First-principles data

We ran r²SCAN on a neutral S antisite on the Tl site in Li<sub>2</sub>S<sub>4</sub>ThTl<sub>2</sub> [C2/m] (36-atom supercell, elemental reference states) and found that its energy of formation is 2.26 eV.
When B substituting for Al (site 3 of 3) in Al<sub>3</sub>GaIn<sub>4</sub>N<sub>8</sub> [P3m1] (1 out of 9) is calculated with r²SCAN, the substitutional energy is 3.69 eV.
We ran LDA on a neutral Au vacancy in AlAu<sub>2</sub>Ti<sub>5</sub> [I4/mmm] (32-atom supercell, elemental reference states) (remark: doubtful: it includes the strain energy of another functional's geometry) and found that its energy of formation is 2.71 eV.
When GeNbNi [Pnma] is calculated with GGA-PBEsol, the electronic density of states near the Fermi level (within about 0.4 eV) is 0.618 states/eV per atom.
We ran r2SCAN+rVV10 on the (11-20) NiO<sub>6</sub>Y<sub>2</sub>Zn surface [R-3] (slab thickness = 8.1 Å) and found that its CBM depth below vacuum is 5.90 eV.
When the (11-20) surface of InGa2N2As [P3m1] (5.3 Å film) is calculated with r²SCAN, the surface energy γ is 0.81 J/m2.
We ran MS-PBEl on Ag2MnAlS4 [I-4] (remark: doubtful: the average over energy may be far from the value at the Fermi level itself, and can even change the other way) and found that its electronic density of states near the Fermi level (within about 0.4 eV) is 0.333 states/eV per atom.
We ran r²SCAN on Si substituting for As in a sheet of AsGeSe (1 out of 12) and found that its calculated largest E<sub>g</sub> near the Fermi energy is 0.762 eV and its calculated HOMO-LUMO gap is 0.000 eV.
When Hf substituting for Ti (site 1 of 2) in AlC<sub>2</sub>SiTi<sub>4</sub> [P-6m2] (1 out of 16) is calculated with r²SCAN, the substitutional energy is 0.22 eV.
When the (11-20) As<sub>4</sub>TiZr<sub>3</sub> surface [P3m1] (slab thickness = 3.7 Å) is calculated with HSE06 (remark: doubtful: it includes the strain energy of another functional's geometry), the surface energy γ is 1.08 J/m2.
We ran PET-OMat-S (machine-learned potential) on Co<sub>4</sub>HfZn<sub>4</sub>Zr<sub>3</sub> [Cm] and found that its formation energy per atom is -0.37 eV per atom.
We ran optB86b-vdW on the (001) CaLaSi<sub>2</sub> surface [Cmcm] (slab thickness = 16.4 Å) (remark: doubtful: it includes the strain energy of another functional's geometry) and found that its surface energy γ is 1.17 J/m2.